Computed values

With r²SCAN, we obtain for Co$_{2}$GeSe(110) [Pmc2$_{1}$] (remark: on (110), next to Co and Ge) an E$_{FS}$(H$_{2}$ dissociation, adjacent fragments, r²SCAN) of -0.08 eV. With r²SCAN, we obtain for W$_{4}$Ba$_{5}$O$_{15}$(0001) [P$\bar{3}$m1] (remark: on (0001), next to O) an E$_{FS}$(H$_{2}$ dissociation, adjacent fragments, r²SCAN) of 1.95 eV.